Ruddlesden-Popper Ca2HfO4, (001) film at +2% biaxial strain, space group Pbca, the ideal Ruddlesden-Popper cell's axes a ≤ b, single domain at 0 K and fixed strain / DFT-LDA (remark: not checked against measurements) / large-signal out-of-plane permittivity over ±1 MV/cm 13.2 / out-of-plane induced polarization at 1 MV/cm 1.08 μC/cm2 / stored energy density U (E = 1 MV/cm, out of plane) 0.54 J/cm³
TaSi$_{2}$ (tantalum silicide) [P6$_{2}$22, #180], Cu in solid solution, rich limits set by the pure elements or spontaneous vacancies, ignoring other compounds / RPBE on r²SCAN geometries (remark: the same calculation in r2SCAN missed its lab check; this route is in doubt) / activation energy for Ta-vacancy-mediated diffusion at equilibrium under Ta-rich conditions, referenced to the most stable site 10.95 eV / activation energy for Ta-vacancy-mediated diffusion at equilibrium under Si-rich conditions, referenced to the most stable site 7.62 eV
Cu [Fm-3m, #225], In_Cu–Rh_Cu defect pair, 108-site supercell, 3.55 Å apart, on lattice sites 3.57 Å apart, sharing 4 host neighbours / r2SCAN meta-GGA / excess relaxation volume of the pair over the two separated defects combined 0.2 Å^3 / maximum host-atom displacement 0.10 angstrom / net Bader charge of indium 0.45 e / d$_{min}$(In-Cu) 2.61 angstrom / distance of the indium atom from its nominal lattice position 0.02 angstrom / net Bader charge of rhodium -0.43 e
zinc-blende GaAs [F-43m], Bi on As's site, neutral / HSE06 hybrid DFT / Bi self-force constant (same in all directions) 11.5 eV/Å²
bare (100) face of TiN, Ta atom (bonded to 5 Cl, and to N of the surface) of intact adsorbed TaCl5, coverage 0.86 per nm² / RPBE ΔSCF on r²SCAN+rVV10 geometries (remark: not checked against measurements; less sure for a transition metal in a compound) / Ta 4f7/2 BE shift from Ta with 5 bonded Cl neighbors in TaCl$_{5}$ vapor (WF of the adsorbate-free surface added) -6.61 eV
diamond (C), Al substitutional (AlC), net spin 2 μB at charge +1 and 1 μB at charge 0 / HISS (remark: such values missed their lab check) / 0 K emission peak width (FWHM) for capture of a CBM electron by the +1 charge state 0.48 eV
InGaZnO$_{4}$ (amorphous, low density, 5.24 g/cm³), O atom (neighbours Zn at 1.92 Å (which has 4 O), Ga at 1.92 Å (4 O), Ga at 1.94 Å (4 O), Zn at 2.40 Å (4 O); 2.75 Å from the defect) at an O vacancy holding one H (charge +1; as H on metal; the missing O was bonded to 2 In and 2 Zn; nearest metals In at 2.0 Å, Zn at 2.2 Å, In at 2.2 Å, Zn at 2.3 Å and Ga at 3.4 Å) / HSE06 ΔSCF on r²SCAN geometries (remark: not checked against measurements; a learned potential made the glass; without the cell's charged background, about 0.2 eV higher per unit of positive charge) / core-electron binding energy shift ΔCEBE of O 1s from the O mean in the defect-free film 0.75 eV
Zr6CoAs2 [P-62m], r2SCAN structure / PBEsol + Boltzmann transport with a constant relaxation time (remark: the same calculation in r2SCAN missed its lab check on Hall coefficients for a constant mean free path; so anisotropic that a polycrystal's value can lie far from the mean) / weak-field ordinary Hall coefficient at 295 K with the magnetic field along the a axis -1.29 ×10⁻¹⁰ m³/C / ordinary weak-field Hall coefficient at 295 K with the field along the c axis (negative for electron-like carriers) 3.15 ×10⁻¹⁰ m³/C / orientation-averaged normal Hall coefficient at 295 K (low field, negative for n-type conduction) 0.190 ×10⁻¹⁰ m³/C
interstitial H near the interfaces of HfO$_{2}$ over SiO$_{2}$ on Si(110), 2.3 Å into the amorphous HfO2 from interface 3, the second interface of SiO2 with HfO2, bonded to 1 O at charge +1, bonded to 3 Hf at charge -1 / r2SCAN meta-GGA (remark: one site in one model; its depth differs with its charge; the same calculation in HSE06 missed its lab check) / defect effective U parameter centered on charge state 0 -3.21 eV
Si(100)-(2×1), with one H on each dimer atom, reaction Si-H* + MoO2Cl2 → Si-MoO2Cl* + HCl at a full inhibitor layer of butylphosphonic acid (bound by BuPO3H2 + H* → PC4H10O3* + H2; 5.1 per nm²), 1.18 nm² cell, gas at 10 Pa / transition-state theory on rev-vdW-DF2//r²SCAN+rVV10 (remark: not checked against measurements; from a constrained structure, not a true saddle; other bonds change too; with estimated vibrations) / log k (base 10, k in s⁻¹) for the surface reaction from the adsorbed state at 400 °C -22.4
TiSi [Pnma], free-standing 0.65 nm thick (100) film, 8 atomic layers, both faces Ti-terminated and cut 0.86 Å above the next Si layer, 300 K, current along [010], by projection on atomic spheres / r2SCAN meta-GGA (remark: very sensitive to the Fermi level) / G$_{layer}$/G$_{total}$ (ballistic, layer 7 from the top, Si) 2.8 % / G$_{layer}$/G$_{total}$ (ballistic, layer 8 from the top, Ti) 27.7 %
H$_{2}$O/CoAl(110) with mixed Al/Co termination / detailed balance with unit sticking on r²SCAN+rVV10//rev-vdW-DF2 (remark: the same calculation in rev-vdW-DF2 missed its lab check on binding energies; the slab's lower magnetic state isn't used) / log10 of the thermal desorption rate constant k$_{des}$ in s⁻¹ at 200 °C 10.5 / log10 of the thermal desorption rate constant k$_{des}$ in s⁻¹ at 300 °C 11.2 / log10 of the thermal desorption rate constant k$_{des}$ in s⁻¹ at 400 °C 11.6
borosilicate glass with four B to 15 Si (modelled as Si30B8O72), reaction B-O + NH3 → B-NH2 + H-O of one molecule with one B-O bond, at one 1.36 Å bond picked for a low transition state, with the attacked B bonded to 3 O, and the leaving O to 1 B and 1 Si at an angle of 141° to the bond / PBE0-D3(BJ) on r²SCAN+rVV10 geometries (remark: the same calculation in r2SCAN+rVV10 missed its lab check on reaction energies; the glass is a bond-switching model) / product-state energy with the free molecule plus empty glass as the zero of energy (negative = more stable) -0.30 eV
reaction of adsorbed Ta(NH)F with adsorbed H to form adsorbed Ta(NH) and HF on the N-terminated (10-11) surface of ε-TaN / rev-vdW-DF2 (remark: this method missed its lab check; a reactant or product has no intact minimum) / reaction barrier referenced to the separately adsorbed reactants 3.74 eV
H-terminated Si(001)-(2×1) with one As atom in the nearest equivalent surface site not bonded to the reaction site, reaction H* + H* → H2(g) (recombinative desorption) at the two atoms of one dimer (Si-H and Si-H), no H on As, 2.36 nm² cell / r²SCAN+rVV10 / ΔZPE‡ -0.09 eV / zero-point energy correction to the reaction energy to the separated products -0.16 eV
electron-induced breakup of a free Ti(GeH$_{3}$)Cl$_{3}$ molecule into structurally rearranged Ti(GeH$_{3}$)Cl$_{2}$⁺, a neutral chlorine atom and 2 outgoing electrons / r²SCAN-D4//ωB97X-D3(BJ) (remark: not checked against measurements; a ground state's spin is unsure) / E$_{th}$ (thermochemical, 0 K) 12.10 eV